First-principles data

MoTeSe (space group #186)
functional: HSE06 with spin-orbit coupling
calculated VBM–CBM gap: 1.1 eV

LiAgInAlSe4 (102) (space group #82)
functional: r²SCAN+rVV10
surface energy σ: 0.6 J m⁻²

Si4B3O11N (space group #174)
functional: DFT (r2SCAN)
ρ_calc: 2.37 g/cm^3
formation energy ΔE_cp relative to the most competing phases: 72 meV atom⁻¹
cohesive energy of the solid: 6.51 eV/atom

MnAg3 (space group #221)
functional: DFT (r2SCAN)
net spin moment: 0.0 μB/atom